First-principles data

Formula, System, Theory, Remark, "Common logarithm of the fraction of sites occupied by the intact molecule at equilibrium at 250 °C, disregarding reactions"
bare TiN(100), "hydridodimethylaluminium adsorbed on a full inhibitor layer of butanethiol (bound by BuSH → C4H9S* + ½ H2; 5.6 per nm²), 1.78 nm² cell, gas at 10 Pa", transition-state theory on r²SCAN+rVV10, not checked against measurements; its electronic state is in doubt; the reference layer relaxed to a lower form; with estimated vibrations, -8.8
bare Cu(111) surface, "(cyclopentadienyl)tris(dimethylamido)hafnium adsorbed on a full inhibitor layer of butyltrihydroxysilane (bound by Si(nBu)(OH)3 → SiC4H11O3* + ½ H2; 5.4 per nm²), less one molecule per cell,, 1.48 nm² cell, gas at 10 Pa", transition-state theory on optB88-vdW//r²SCAN+rVV10, not checked against measurements; the reference layer relaxed to a lower form; with estimated vibrations, -8.6
amorphous HfO2 with 6.7 OH per nm², "GaCl3 adsorbed on a full inhibitor layer of aniline (bound by aniline + OH* → C6H6N* + H2O; 4.2 per nm²), less one molecule per cell,, 1.19 nm² cell, gas at 10 Pa", transition-state theory on ωB97M-V//r²SCAN+rVV10, not checked against measurements; one patch of a glass that a learned potential made; with estimated vibrations, -2.4